formula	space group	case	method	remark	result
ordered Sc0.5Ga0.5N	No. 156	biaxially strained by +4.5% in the (11-20) plane, cell otherwise fixed	DFT (PBEsol)	doubtful	direction-averaged hole mass m_h (harmonic mean) 0.966 m_e
Ag2I3	No. 167	-	PET-MAD-S 1.6 (machine-learned potential)	-	arithmetic mean of the Voigt and Reuss shear moduli 3.03 GPa; aggregate Young's modulus Y (VRH) 8.79 GPa; elastic modulus C11 37.13 GPa; elastic modulus C12 29.72 GPa; elastic modulus C13 26.11 GPa; elastic modulus C33 40.78 GPa
VSO3F	P21/c	-	PBE+U	-	maximum spin magnetic moment on a single atom 1.910 Bohr magnetons
TiSiO4	P2	-3% uniaxial strain along [001]	rigid-ion Morse (force field)	without LO-TO splitting	highest Γ-point phonon frequency 1025 1/cm